* bond-breaking step that turns adsorbed CHNH into adsorbed HCN plus hydrogen adatom on Co/Si-terminated CoSi2(110): rev-vdW-DF2 (remark: this method missed its lab check) forward barrier Ea,fwd, referenced to the adsorbed reactant 1.32 eV
* MoO(NH)(OH)Cl* → Mo(NH)(OH)Cl* + O* on the Mo/N-terminated β-Mo2N(001) surface: RPBE//rev-vdW-DF2 (remark: the program warned about an electronic state) forward barrier Ea,fwd, referenced to the adsorbed reactant 1.30 eV
* IrHCl2* → IrCl2* + H* on Ir(111): RPBE//rev-vdW-DF2 forward barrier Ea,fwd, referenced to the adsorbed reactant 0.36 eV
* surface reaction SiBrCl(a) → SiBr(a) + Cl(a) on the Si termination of hexagonal MoSi2(10-11): RPBE//rev-vdW-DF2 forward barrier Ea,fwd, referenced to the adsorbed reactant 0.27 eV
* reaction Ti(CH3CH(CH3)O)3(NH3)* → Ti(CH3CH(CH3)O)3* + NH3* on N/Ti-terminated TiN(100): r2SCAN+rVV10//rev-vdW-DF2 (remark: the same calculation in rev-vdW-DF2 missed its lab check; the saddle is mainly another motion than the bond's breaking) forward barrier Ea,fwd, referenced to the adsorbed reactant 0.29 eV
* reaction Ru(Me-amd)(CO)* → Ru(Me-amd)* + CO* on Ru(10-11), Me-amd: N,N'-dimethylacetamidinate: RPBE//rev-vdW-DF2 (remark: close to its periodic image, so may depend on the cell's size) forward barrier Ea,fwd, referenced to the adsorbed reactant 0.34 eV
* the reaction Al(CH3)ClI* → Al(CH3)I* + Cl* on Al-terminated Al3Ti(110): RPBE//rev-vdW-DF2 forward barrier Ea,fwd, referenced to the adsorbed reactant 0.20 eV, apparent activation barrier, referenced to the gas-phase reactant -0.80 eV
* reaction C2H4* → CH2CH* + H* on Ru/Si-terminated CsCl-type RuSi(110): rev-vdW-DF2 (remark: this method missed its lab check) forward barrier Ea,fwd, referenced to the adsorbed reactant 0.90 eV, apparent activation barrier, referenced to the gas-phase reactant -0.08 eV
* CH3NH2* decomposition to CH3* + NH2* on an Si-terminated PtSi(011) slab with axes labelled so that b < a < c: r2SCAN+rVV10//rev-vdW-DF2 (remark: the same calculation in rev-vdW-DF2 missed its lab check) forward barrier Ea,fwd, referenced to the adsorbed reactant 1.81 eV, apparent activation barrier, referenced to the gas-phase reactant 0.05 eV
* the reaction SiHF* → SiH* + F* on Si-terminated tetragonal WSi2(112): RPBE//rev-vdW-DF2 (remark: the surface itself rearranges) forward barrier Ea,fwd, referenced to the adsorbed reactant 0.67 eV
* reaction Cu(iPr-amd)* → Cu* + iPr-amd* on Al-terminated θ-CuAl2(001), iPr-amd: N,N'-diisopropylacetamidinate: optB88-vdW//rev-vdW-DF2 (remark: the same calculation in rev-vdW-DF2 missed its lab check; the saddle has no imaginary mode on a rigid slab) forward barrier Ea,fwd, referenced to the adsorbed reactant 0.57 eV, apparent activation barrier, referenced to the gas-phase reactant -3.86 eV
* AlHBr2* ⟶ AlBr2* + H* at the Al-terminated (110) facet of γ-phase TiAl: RPBE//rev-vdW-DF2 forward barrier Ea,fwd, referenced to the adsorbed reactant 0.22 eV, apparent activation barrier, referenced to the gas-phase reactant -1.22 eV
* bond-breaking step that turns adsorbed AlFI2 into adsorbed AlFI plus iodine adatom on Al/Ir-terminated IrAl(110): r2SCAN+rVV10//rev-vdW-DF2 (remark: the same calculation in rev-vdW-DF2 missed its lab check) forward barrier Ea,fwd, referenced to the adsorbed reactant 0.01 eV, apparent activation barrier, referenced to the gas-phase reactant -3.52 eV
* CHNH2* → CNH2* + H* on the Si-terminated Mo3Si(110) surface: RPBE//rev-vdW-DF2 forward barrier Ea,fwd, referenced to the adsorbed reactant 1.09 eV
* reaction cyclo[C(CF3)CHC(CF3)OSiHO]* → SiHOC(CF3)(CHC(CF3)(O))* on Cu(111): optB88-vdW//rev-vdW-DF2 (remark: the same calculation in rev-vdW-DF2 missed its lab check) forward barrier Ea,fwd, referenced to the adsorbed reactant 1.06 eV
* SiClN(C(CH3)(NCH3))(CH3)* → Me-amd* + SiCl* on Si-terminated IrSi(011) (b < a < c), Me-amd: N,N'-dimethylacetamidinate: rev-vdW-DF2 (remark: this method missed its lab check) forward barrier Ea,fwd, referenced to the adsorbed reactant 0.96 eV
* CH3CC* → CH2CC* + H* on the Si-terminated TaSi2(10-12) surface: rev-vdW-DF2 (remark: this method missed its lab check) forward barrier Ea,fwd, referenced to the adsorbed reactant 1.35 eV
* reaction ScCpCl* → Sc(Cp)* + Cl* on Sc/Si-terminated ScSi(010) (axes c < a < b): optB88-vdW//rev-vdW-DF2 (remark: the same calculation in rev-vdW-DF2 missed its lab check; the program warned about an electronic state) forward barrier Ea,fwd, referenced to the adsorbed reactant 0.85 eV
* cyclo[CH2CH2CH2CH2CHCH]* → cyclo[CH2CH2CH2CHCHCH]* + H* on Mo(321): RPBE//rev-vdW-DF2 forward barrier Ea,fwd, referenced to the adsorbed reactant 0.26 eV, apparent activation barrier, referenced to the gas-phase reactant -0.38 eV
* bond-breaking step that turns adsorbed SiHCl2 into adsorbed SiCl2 plus hydrogen adatom on Ni/Si-terminated NiSi(111): rev-vdW-DF2 (remark: this method missed its lab check) forward barrier Ea,fwd, referenced to the adsorbed reactant 0.32 eV
* reaction Rh(cod)(Cp)* → Rh(cyclo[CH2CH2CHCHCH2CHCHCH])(Cp)* + H* on Rh(111) precovered with 5.7 NH per nm², 1.57 nm² cell, cod: 1,5-cyclooctadiene: r2SCAN+rVV10//rev-vdW-DF2 (remark: the same calculation in rev-vdW-DF2 missed its lab check on clean surfaces' barriers; the slab's lower magnetic state isn't used) forward barrier Ea,fwd, referenced to the adsorbed reactant 1.23 eV, apparent activation barrier, referenced to the gas-phase reactant -0.05 eV
* the reaction CNH2* → CNH* + H* on Al-terminated RuAl(100): RPBE//rev-vdW-DF2 forward barrier Ea,fwd, referenced to the adsorbed reactant 0.95 eV
* HCO* → CO* + H* on the Al-terminated Al3Ta(110) surface: optB88-vdW//rev-vdW-DF2 (remark: the same calculation in rev-vdW-DF2 missed its lab check) forward barrier Ea,fwd, referenced to the adsorbed reactant 1.11 eV
* the reaction HCN* → CH* + N* on Si-terminated NbSi2(10-12): optB88-vdW//rev-vdW-DF2 (remark: the same calculation in rev-vdW-DF2 missed its lab check; the barrier may be far too high, as the path may not begin at the reactant's lowest pose) forward barrier Ea,fwd, referenced to the adsorbed reactant 0.93 eV, apparent activation barrier, referenced to the gas-phase reactant -1.19 eV
* the reaction CHCO* → CHC* + O* on Ni(111): optB88-vdW//rev-vdW-DF2 (remark: the same calculation in rev-vdW-DF2 missed its lab check) forward barrier Ea,fwd, referenced to the adsorbed reactant 1.70 eV
* the reaction SiH2F2* → SiH2F* + F* on W(110): rev-vdW-DF2 (remark: this method missed its lab check; it probably has a faster way to split) forward barrier Ea,fwd, referenced to the adsorbed reactant 0.41 eV, apparent activation barrier, referenced to the gas-phase reactant -1.86 eV
* CHNH2(ads) → NH2(ads) + CH(ads) on Pt(111): rev-vdW-DF2 (remark: this method missed its lab check) forward barrier Ea,fwd, referenced to the adsorbed reactant 1.27 eV
* CCC* → C2* + C* on Si-terminated Mo5Si3(110): rev-vdW-DF2 (remark: this method missed its lab check; the saddle has no imaginary mode on a rigid slab) forward barrier Ea,fwd, referenced to the adsorbed reactant 1.79 eV
* SiI2CH2CHCH2* -> SiICH2CHCH2* + I* on δ-Ni2Si(100) with Ni termination, in the b < a < c setting: rev-vdW-DF2 (remark: this method missed its lab check) forward barrier Ea,fwd, referenced to the adsorbed reactant 0.01 eV
* N(CH3)2* + NH2* formation from (CH3)2NNH2* on the (10-11) plane of ε-TaN with a terminating N layer: r2SCAN+rVV10//rev-vdW-DF2 (remark: the same calculation in rev-vdW-DF2 missed its lab check) forward barrier Ea,fwd, referenced to the adsorbed reactant 0.39 eV, apparent activation barrier, referenced to the gas-phase reactant -1.90 eV
* the reaction SiBr3I* → SiBr3* + I* on Si-terminated C54-TiSi2(111): optB88-vdW//rev-vdW-DF2 (remark: the same calculation in rev-vdW-DF2 missed its lab check) forward barrier Ea,fwd, referenced to the adsorbed reactant 0.17 eV, apparent activation barrier, referenced to the gas-phase reactant -0.46 eV
* COOH(ads) → CO(ads) + OH(ads) on Co(0001): optB88-vdW//rev-vdW-DF2 (remark: the same calculation in rev-vdW-DF2 missed its lab check; the saddle is mainly another motion than the bond's breaking) forward barrier Ea,fwd, referenced to the adsorbed reactant 0.33 eV